Computed values

compound  symmetry  functional  net magnetic moment [μB/atom]
CoIn6O12  R-3  r2SCAN  0.16
Ca2BiH  P4/nmm  HSE06  0.00
Y2CF2  P-3m1  r2SCAN  0.00
LiNbO3-type ZnSnO3  R3c  HSEsol  0.00
ScTi9N9  P-1  r2SCAN  0.00
YMgIn  P-62m  r2SCAN  0.00
lanthanum diarsenide  P21/c  HSE06  0.00
Lu2TiO5  Cmcm  HSE06+D3  0.00